First-principles data

formula & space group & case & functional & remark & result \\
\hline
Cl₆Cs₂Ge & No. 225 & hole self-trapping & r2SCAN+rVV10 & - & trapping energy 0.66 eV; level above valence band 2.12 eV; distortion energy 1.46 eV \\
GeO₄Sn & No. 65 & small electron polaron & r²SCAN & no self-trapped carrier was found & trapping energy 0.00 eV \\
F₂OPt & No. 29 & small electron polaron & r2SCAN+rVV10 & no self-trapped carrier was found & trapping energy 0.00 eV \\
Na₂AuSb (sodium gold antimonide) & No. 63 & hole self-trapping & r2SCAN+rVV10 & no self-trapped carrier was found & trapping energy 0.00 eV \\
Cd₂Mg₂SeTe₃ & No. 5 & small electron polaron & r2SCAN+rVV10 & no self-trapped carrier was found & trapping energy 0.00 eV \\
BaO₃Te & No. 11 & small electron polaron & r²SCAN & the carrier may be free & trapping energy 0.51 eV; level below conduction band 1.33 eV; distortion energy 0.82 eV \\
Sr₂TaN₃ (strontium tantalum nitride) & No. 36 & hole self-trapping & r²SCAN & - & trapping energy 0.15 eV; level above valence band 0.56 eV; distortion energy 0.41 eV \\
chalcopyrite AgGaSe₂ & - & hole self-trapping & r2SCAN+rVV10 & no self-trapped carrier was found & trapping energy 0.00 eV \\
C₁₂H₁₈Al₂Cl₆S₂ & No. 15 & small electron polaron & r2SCAN+rVV10 & - & trapping energy 1.07 eV; level below conduction band 2.65 eV; distortion energy 1.58 eV \\
Cs₂ZrF₆ (cesium zirconium fluoride) & No. 164 & hole self-trapping & r²SCAN & - & trapping energy 1.92 eV; level above valence band 4.76 eV; distortion energy 2.84 eV \\
Li2CaGeO4 & I-42m & self-trapped hole & r²SCAN & - & trapping energy 0.67 eV; level above valence band 2.09 eV; distortion energy 1.42 eV \\
alpha-PbO & P4/nmm & self-trapped electron & r2SCAN+rVV10 & no self-trapped carrier was found & trapping energy 0.00 eV \\
P-phase Cu₂MoS₄ & - & hole self-trapping & r2SCAN+rVV10 & no self-trapped carrier was found & trapping energy 0.00 eV \\
BaTe3 & P-421m & self-trapped hole & r2SCAN+rVV10 & no self-trapped carrier was found & trapping energy 0.00 eV \\
C₁₄H₁₄Cl₂N₄Zn & No. 4 & small electron polaron & r2SCAN+rVV10 & - & trapping energy 0.22 eV; level below conduction band 0.60 eV; distortion energy 0.38 eV \\
C₆H₅K₂NaO₇ & No. 2 & small electron polaron & r2SCAN+rVV10 & - & trapping energy 1.09 eV; level below conduction band 3.32 eV; distortion energy 2.23 eV \\